Computed values

- wurtzite GaN (space group P63mc), Fe on Ga's site next to Mg on Ga's site, charge 0, spin 2, about Cs symmetry, nucleus: Ga with 4 N at 1.93 to 1.96 Å, 3.2 Å from the atom with the most spin, mean of 2 alike: HSE06 quadrupole coupling eQVzz/h of ⁶⁹Ga 10.9 MHz, field-gradient asymmetry η 0.60, net spin on the atom (in its Voronoi cell) 0.017 electrons, net s spin on the atom (in its PAW sphere) 0.004 electrons, net p spin on the atom (in its PAW sphere) 0.014 electrons